Computed values

a-Hf0.37Al0.36Zr0.27Ox was studied in r²SCAN with HSE06's shift (remark: a learned potential made the glass), where its calculated Tauc gap equals 5.391 eV and its refractive index at 633 nm equals 1.997. C on O's site in amorphous Al2O3 (mean over sites) was studied in HSE (remark: this method failed its lab check; a learned potential made the glass), where its transition level above valence band (+2/+1) equals 2.78 eV, its transition level below conduction band (+2/+1) equals 2.68 eV, its transition level above valence band (+1/0) equals 2.91 eV, its transition level below conduction band (+1/0) equals 2.55 eV, its transition level above valence band (0/-1) equals 3.06 eV and its transition level below conduction band (0/-1) equals 2.41 eV. Within r²SCAN with HSE06's shift, amorphous silicon-carbon-nitrogen (64 at.% Si, 10 at.% C and 26 at.% N, mass density 2.445 g cm⁻³) (remark: a learned potential made the glass; this method failed a lab check: refractive index) is found to have a refractive index at 633 nm of 3.272. Ni–Si amorphous alloy (66 at.% Ni and 34 at.% Si) was studied in r²SCAN (remark: a learned potential made the glass), where its density equals 7.28 g/cm³. Within HSE, Gd substituting for Hf in amorphous hafnium-silicon-oxygen (16.7 at.% Hf, 16.7 at.% Si and 66.7 at.% O) (remark: this method missed its lab check; a learned potential made the glass) is found to have a standard deviation over sites of the vertical level above valence band (charge 0 to -1) of 0.30 eV. Within r²SCAN+rVV10, a-Y0.72Al0.15Hf0.13Ox (remark: a learned potential made the glass) is found to have an electronic dielectric constant of 3.84 and a static dielectric constant of 18.1. Within r²SCAN+rVV10, a-Hf-Al-Zr-La-O-N (cation ratio Hf:Al:Zr:La = 50:26:15:9, N/(N+O) = 0.31) (remark: a learned potential made the glass) is found to have a harmonic heat capacity (100 K) of 0.130 J/(g K), a harmonic heat capacity (150 K) of 0.197 J/(g K), a harmonic heat capacity (200 K) of 0.251 J/(g K), a harmonic heat capacity (250 K) of 0.292 J/(g K), a harmonic heat capacity (300 K) of 0.323 J/(g K) and a harmonic heat capacity (400 K) of 0.363 J/(g K). amorphous Ge37Si18Se45 was studied in r²SCAN+rVV10 (remark: a learned potential made the glass), where its harmonic heat capacity (500 K) equals 0.358 J/(g K) and its harmonic heat capacity (600 K) equals 0.361 J/(g K). Within r²SCAN+rVV10, amorphous As32Ge18Se31S19 (remark: a learned potential made the glass) is found to have a harmonic heat capacity (100 K) of 0.231 J/(g K), a harmonic heat capacity (150 K) of 0.286 J/(g K), a harmonic heat capacity (200 K) of 0.316 J/(g K), a harmonic heat capacity (250 K) of 0.333 J/(g K), a harmonic heat capacity (300 K) of 0.343 J/(g K) and a harmonic heat capacity (400 K) of 0.354 J/(g K). Y substituting for Zr in amorphous zirconium-oxygen (33.3 at.% Zr and 66.7 at.% O) (average over sites) was studied in HSE (remark: this method missed its lab check; a learned potential made the glass; only 3 of 6 sites gave a value), where its vertical level above valence band (charge 0 to -1) equals 2.64 eV and its vertical level below conduction band (charge 0 to -1) equals 2.59 eV. a-Si0.744N0.256:H (10 at.% H, mass density 2.348 g cm⁻³) was studied in r²SCAN+rVV10 (remark: a learned potential made the glass), where its Cahill-Pohl minimum thermal conductivity at 300 K equals 1.2 W/(m K), its Cahill-Pohl minimum thermal conductivity at high temperature equals 1.5 W/(m K), its longitudinal speed of sound equals 7.83 km/s and its transverse speed of sound equals 4.62 km/s. Within r²SCAN+rVV10, amorphous Zr58La42 oxide (remark: a learned potential made the glass) is found to have a density of 5.79 g/cm³. Within r²SCAN+rVV10, amorphous Sb36Ga22Te42 (remark: a learned potential made the glass) is found to have a density of 5.664 g/cm³, a Young's modulus of 27.581 GPa, a mean coordination of 3.107, a mean bond length of 2.771 Å and a formation energy of -0.101 eV/atom. a-PbO-SiO2 (49.3 mol% PbO, balance SiO2) was studied in r²SCAN+rVV10 (remark: a learned potential made the glass), where its Cahill-Pohl minimum thermal conductivity at 300 K equals 0.54 W/(m K), its Cahill-Pohl minimum thermal conductivity at high temperature equals 0.56 W/(m K), its longitudinal speed of sound equals 3.10 km/s and its transverse speed of sound equals 1.68 km/s. a-In0.66Sn0.23Zr0.11Ox was studied in r²SCAN+rVV10 (remark: a learned potential made the glass), where its electronic dielectric constant equals 4.40 and its static dielectric constant equals 17.7. amorphous Si61Al39 oxynitride with 42% N was studied in r²SCAN+rVV10 (remark: a learned potential made the glass; this method failed its lab check; its conductivities tend to be low), where its Allen-Feldman thermal conductivity (600 K) equals 1.53 W/(m K).